| compound | space group | method | largest linear electro-optic coefficient [pm/V] | largest product of the cubed refractive index and the Pockels coefficient [pm/V] | largest n³r divided by the dielectric constant along the field [pm/V] |
|---|---|---|---|---|---|
| ZnCl2 | I-42d | r²SCAN and r²SCAN+rVV10 | 3.15 | 16.1 | 2.94 |
| CuGeON | Pmc21 | DFT (r2SCAN) | 1.21 | 14.0 | 1.96 |
| Ba5Sc6O14 | Cmc21 | DFT (r2SCAN) | 2.09 | 13.2 | 0.96 |
| BiGa2OF7 | Imm2 | DFT (r2SCAN) | 4.78 | 20.4 | 2.84 |